Crystal; Symmetry; System; Method; Remark; Result
bilayer of GaSe-type Ga2SSe (S-Ga-Ga-Se from the bottom) on PtSe2 in AbC BaaB stacking; -; sites lettered from the bottom, anions in capitals, strained to a common lattice; HSE06-D3(BJ) on r2SCAN+rVV10 geometries; not checked against measurements; electrostatic potential step (vacuum above minus below) 262.2 mV
a-InGaZnO (In:Ga:Zn = 1:2:1); -; "Ga atom (bonded to 4 O; 2.93 Å from the defect) (the higher in coupling of 2 such) at an O vacancy holding one H (charge -1; as H on metal; the missing O was bonded to 2 Ga and 1 Zn; nearest metals Ga at 1.4 Å, Ga at 2.1 Å, Zn at 2.6 Å, Ga at 2.9 Å and Ga at 3.1 Å)"; r2SCAN; "such values missed their lab check; a learned potential made the glass; it may ionize in a larger cell; metals trap two of the electrons, and in HSE06 such forms are almost never as stable as charge +1; the sign means little, as η is near 1"; "quadrupole coupling C_Q of ⁷¹Ga 11.4 MHz; field-gradient asymmetry η 0.99"
intermediate of water-driven cleavage of the In-P linkage of the InP cluster model In(OH)2(H2O)-PH2 in the aqueous phase; -; "no further explicit waters, etchant at 1 mol/L, hydrolysis; at this point: with the bond whole and no new group other than water on the metal"; ωB97M-V/SMD//B3LYP-D4; -; "In-P Wiberg bond order (bond to the leaving group) 0.44; intrinsic atomic orbital charge on the central In 1.48 e; intrinsic atomic orbital charge on the leaving P 0.20 e"
amorphous TiSi2O6; -; reaction Si-O + NH3 → Si-NH2 + H-O of one molecule with one Si-O bond, at one 1.61 Å bond picked as typical, with the attacked Si bonded to 4 O, and the leaving O to 2 Si at an angle of 134° to the bond; rev-vdW-DF2 on r2SCAN+rVV10 geometries; "barely checked against measurements; a learned potential made the glass; other bonds change too; probably about 0.2 eV too low, to judge by coupled cluster on molecules; the search is unsure in glasses with a metal; includes the molecule's move from another atom, where it may react more easily; the attacked bond doesn't fully break"; activation barrier (from the molecule's lowest state beside the bond) 2.60 eV
polar orthorhombic ZrO2 (space group Pca2_1) with 6.25% of the cations replaced by Sr and 6.25% by W; -; stress-free, one quasi-random Zr28Sr2W2O64 cell, uniform polarization reversal with oxygen crossing the cation planes, through Pbcm; PBEsol; "the same calculation in r2SCAN+rVV10 missed its lab check; real films switch at far lower fields"; "intrinsic coercive field from the path's steepest slope (forward) 14.8 MV/cm; intrinsic coercive field from the path's steepest slope (backward) 14.6 MV/cm"
pristine (010) surface of β-Ga2O3; -; ordered monolayer of the carboxylic acid C19H38O2 (R-COOH → RCOO* + H*, R = octadecyl, H* on a surface anion), 2.91 molecules per nm², 2 per cell; rev-vdW-DF2; this kind of calculation missed its lab check; monolayer thickness (from the uncoated surface's top atom to the molecules', not counting H) 14.2 Å
NbC (niobium carbide); Fm-3m; nitrogen trapped by the carbon vacancy, N next to 6 Nb, including the vacancy's formation, N taken from NH3 with release of H2, removed C referred to the pure element; r2SCAN; "not checked against measurements; the defect's cell may have distorted, which slightly raises its energy"; "solution energy (without zero-point energy) -0.01 eV; solution energy (with zero-point energy) -0.45 eV"
amorphous In-Zn oxide (In:Zn = 1:3); -; "O atom (bonded to 4 Zn; 2.95 Å from the defect) at an O vacancy holding one H (charge +1; as H on metal; the missing O was bonded to 1 In and 3 Zn; nearest metals Zn at 1.7 Å, Zn at 2.2 Å, In at 2.2 Å, Zn at 2.5 Å and Zn at 3.2 Å)"; HSE06 on r2SCAN geometries; "such values missed their lab check; a learned potential made the glass"; quadrupole coupling C_Q of ¹⁷O 1.34 MHz
amorphous gallium zinc oxide with an atomic Ga:Zn ratio of 1:1; -; "Zn atom (bonded to 4 O; 3.63 Å from the defect) at an O vacancy holding one H (charge -1; as H on metal; the missing O was bonded to 1 Ga and 3 Zn; nearest metals Ga at 1.8 Å, Zn at 2.6 Å, Zn at 2.6 Å, Zn at 2.7 Å and Ga at 2.8 Å)"; r2SCAN; "such values missed their lab check; a learned potential made the glass; metals trap two of the electrons; includes a lasting rearrangement of the glass"; "quadrupole coupling C_Q of ⁶⁷Zn -14.6 MHz; field-gradient asymmetry η 0.68"
H-terminated Ge(110) (one H per surface Ge atom); -; etch step (*Ge)(*GeH)2Ge• + Cl2(g) → (*Ge)(*GeH)2GeCl + Cl(g) (the dangling bond taking Cl from Cl2), 1.36 nm² cell; r2SCAN+rVV10; without the halogen atom's spin-orbit coupling; zero-point correction to the adsorption energy before reaction 0.01 eV
a-InGaZnO (In:Ga:Zn = 4:2:3); -; "O atom (neighbours Ga at 1.83 Å (which has 3 O), In at 2.11 Å (6 O), In at 2.14 Å (4 O); 2.7 Å from the defect) at an O vacancy with one H 3.5 Å away (charge 0; as H on metal; the missing O was bonded to 1 In, 1 Ga and 2 Zn; the metals nearest to the vacant site are In at 1.7 Å, In at 2.2 Å, In at 2.3 Å, Zn at 2.9 Å and Ga at 3.4 Å)"; r2SCAN; "a learned potential made the glass; this form is never the stable one in HSE06"; "net s spin on the atom (in its PAW sphere) 0.004 electrons; net p spin on the atom (in its PAW sphere) 0.036 electrons"
WN (tungsten mononitride); Pm-3m; tantalum impurity atoms dissolved, rich limits set by the pure elements or spontaneous vacancies, ignoring other compounds; r2SCAN; not checked against measurements; "equilibrium activation energy of diffusion as an interstitial, from its most stable site (W-rich) 8.24 eV; equilibrium activation energy of diffusion as an interstitial, from its most stable site (N-rich) 9.20 eV"
reaction Ti(CH3CH(CH3)O)4* → Ti(CH3CH(CH3)O)3(CH3C(CH3)O)* + H* on Si-terminated C54-TiSi2(111); -; -; harmonic transition-state theory on optB88-vdW//rev-vdW-DF2; "the same calculation in rev-vdW-DF2 missed its lab check on barriers; DFT didn't follow the whole path"; "log10 of the forward rate constant in s⁻¹ (200 °C) 1.0; log10 of the forward rate constant in s⁻¹ (300 °C) 3.0; log10 of the forward rate constant in s⁻¹ (400 °C) 4.4"
gaseous Bi(OH)2; -; name: dihydroxobismuth; G0W0@ωB97X-D3(BJ)//ωB97X-D3(BJ); not checked against measurements; "binding energy of occupied level 7 (counted from the highest, with levels of like energy grouped) 14.7 eV; binding energy of occupied level 8 (counted from the highest, with levels of like energy grouped) 16.1 eV; binding energy of occupied level 9 (counted from the highest, with levels of like energy grouped) 18.8 eV; binding energy of occupied level 10 (counted from the highest, with levels of like energy grouped) 19.6 eV; binding energy of occupied level 11 (counted from the highest, with levels of like energy grouped) 29.9 eV"
amorphous gallium zinc oxide with an atomic Ga:Zn ratio of 2:1; -; "O atom (bonded to 3 Ga; 3.90 Å from the defect) at an O vacancy (charge +2; the missing O was bonded to 2 Ga and 1 Zn; nearest metals Zn at 2.6 Å, Zn at 3.0 Å, Ga at 3.1 Å, Ga at 3.2 Å and Ga at 3.6 Å)"; LAK on r2SCAN geometries; "such values missed their lab check; a learned potential made the glass"; quadrupole coupling C_Q of ¹⁷O 5.15 MHz
Ga on As's site near the interface of HfO2 on GaAs(110); -; 1.1 Å into the GaAs from interface 1, the upper (110) face of GaAs against HfO2, at a site bonded to 3 Ga + 1 Hf; HSE06; one site in one model; "net spin moment (charge state 0) 0.00 μB; length of the Ga atom's shortest bond, to Ga (charge state 0) 2.417 Å; intrinsic atomic orbital (IAO) charge of the Ga atom (charge state 0) -0.11 e"
TiAlN2; I41/amd; iodine trapped by the titanium vacancy, I next to 6 N and 3 Ti, one Al atom moved from its own site to a site of Ti; r2SCAN; -; "Bader charge of I 0.78 e; Bader volume of I 15.5 Å³"
the gas-phase protolysis Pt(CH3)3Cp + PH3 → Pt(CH3)2(PH2)Cp + CH4; -; -; r2SCAN-D4//ωB97X-D3(BJ); the same calculation in ωB97M-V missed its lab check on activation energies; activation enthalpy at 298 K (from separated reactants, singlet path) 139.0 kJ/mol
α-cristobalite SiO2(101) surface with 4.9 single silanol groups per nm²; -; "band of the Si-O stretch of OH bonded to Si (mixed with the bend of OH bonded to Si; motion of the slab's own bonds; the higher in wavenumber of 2 such; 4 modes per cell), 1.6 nm² cell"; r2SCAN+rVV10; not checked against measurements; infrared intensity (per cell, field normal to the surface) 210 km/mol
a single Ru adatom at a B step (with a triangular microfacet), with Ta in every third site of its edge, of Ru(0001); -; -; transition-state theory on r2SCAN+rVV10 with PBEsol's prefactor; "this method missed its lab check on barriers; the program warned about an electronic state; the slab's magnetism may be an artefact; the added element's arrangement is assumed"; "rate per path of hopping on the terrace (25 °C) 300 s⁻¹; rate per path of hopping on the terrace (100 °C) 32000 s⁻¹; rate per path of hopping on the terrace (250 °C) 6.6e+06 s⁻¹; rate per path of hopping on the terrace (400 °C) 1.3e+08 s⁻¹"
wurtzite AlN; P63mc; O on N's site next to Zr on Al's site, charge -1, spin 1/2, about Cs symmetry; DD-PBE0 on HSE06 geometries; -; "net spin on all the Al atoms 0.26 electrons; net spin on all the N atoms 0.23 electrons; net spin on all the O atoms 0.01 electrons; net spin on all the Zr atoms 0.50 electrons"
rutile (titanium dioxide); -; Ru-on-Ti substitution (RuTi), charge +1, spin 3/2, about D2h symmetry, nucleus: Ru with 6 O at 1.92 to 1.96 Å, part of the defect and with the most spin; DD-PBE0 on HSE06 geometries; not checked against measurements; quadrupole coupling eQVzz/h of ¹⁰¹Ru -24.9 MHz
bare Mo(110); -; Ti atom (bonded to 4 O) of intact adsorbed Ti(OiPr)4, coverage 0.65 per nm²; RPBE ΔSCF on r2SCAN+rVV10 geometries; "its lab check passed, but had no case like this; its calibration, in a metal, may not carry over; less sure for a transition metal in a compound"; core-level Ti 2p3/2 binding energy (from the Fermi level, calibrated to one measured line) 455.42 eV
gas-phase dissociative electron attachment e⁻ + Y(OH)(OEt)2 → Y(OH)(OEt)⁻ + OEt; -; -; CCSD(T)//ωB97X-D3(BJ); "not checked against measurements; a structure keeps a stray imaginary mode"; thermochemical threshold energy at 0 K 3.90 eV
4H-SiC; P63mc; Fe on Si's site, on the hexagonal site of Si, net spin 4 μB at charge 0 and 5 μB at charge -1; DD-r2SCAN; such barriers missed their lab check, and real ones can be far lower; Marcus capture barrier (hole capture at charge -1) 0.48 eV
gas-phase formation of AlBrCl2 and HCl from AlCl3 and HBr by protonolysis; -; -; ωB97M-V//ωB97X-D3(BJ); -; "Eckart tunneling factor at the highest transition state (100 °C) 1; Eckart tunneling factor at the highest transition state (200 °C) 1; Eckart tunneling factor at the highest transition state (300 °C) 1; Eckart tunneling factor at the highest transition state (400 °C) 1"
initially clean rutile SnO2(110) with 3.1 O atoms per nm² each replaced by 2 Br atoms; -; reaction O(surface) + Br2(g) → 2 Br(surface) + 1/2 O2(g), 1.29 nm² cell; HSE06//r2SCAN+rVV10; "not checked against measurements; sensitive to the slab's thickness"; mean reaction energy (from zero up to this coverage) -0.29 eV
the reaction Cu(P(CH3)3)(acac)* → Cu(CH3C(O)CHC(CH2)O)(P(CH3)3)* + H* on Al-terminated θ-CuAl2(001) precovered with 5.5 CH3 per nm²; -; 1.83 nm² cell, acac: acetylacetonate; RPBE//rev-vdW-DF2; "the surface itself rearranges; the layer rearranges into a higher form than its reference, and a lower one may exist"; "energy of the transition state relative to the gas-phase reactant 1.93 eV; energy of the transition state less that on the clean surface, both relative to the gas 1.92 eV"
a shorted capacitor of polar (Pca21) Hf0.5Zr0.5O2 (001) between Ti-ended TiN(111) electrodes; -; 8 cation planes thick, ordered alloy, rock-salt TiN strained to fit the film, abrupt single-domain model, polarization counted from cubic fluorite, with Nb in place of the metal of the electrode's first plane at its top interface, polarized away from the top interface, at the interface that the polarization points toward; r2SCAN+rVV10; "not checked against measurements; the film became distorted at an interface; the film reconstructed here"; "distance from the film's outermost cations to the electrode's first plane 2.63 Å; buckling of the electrode's first plane 0.24 Å; Bader charge of the nearer half of the electrode 5.51 e/nm²; mean Bader charge of the film's outermost O -1.41 e; greatest height of the film's O beyond its outermost cations 1.56 Å"
conversion of [TiO(H2O)5]²⁺ to [Ti(C3H5O3)(OH)(H2O)3]²⁺ in water with uptake of one C3H6O3 and loss of 2 H2O; -; ligand, in any protonation state: L-lactate; ωB97M-V/SMD//B3LYP-D4 with 12 explicit outer waters plus a DLPNO-CCSD(T) correction found without them; not checked against measurements, and ωB97M-V/SMD's mean absolute error on binding constants is 2.5 log units; log10 of the equilibrium constant at 25 °C -3.6
gaseous Ir(CO)3; -; name: tricarbonyliridium; G0W0@ωB97X-D3(BJ)//ωB97X-D3(BJ); not checked against measurements; "binding energy of occupied level 13 (counted from the highest, with levels of like energy grouped) 19.9 eV; binding energy of occupied level 14 (counted from the highest, with levels of like energy grouped) 35.2 eV"
NH2NH adsorbed on the (111) face of iridium already covered with 1.9 cyclopentadienyl ligands per square nanometer; -; 1.61 nm² cell; RPBE//rev-vdW-DF2; "the same calculation in rev-vdW-DF2 missed its lab check on clean surfaces; the layer has a lower arrangement that the search missed"; formation energy (against NH3(g) and H2(g)) 1.97 eV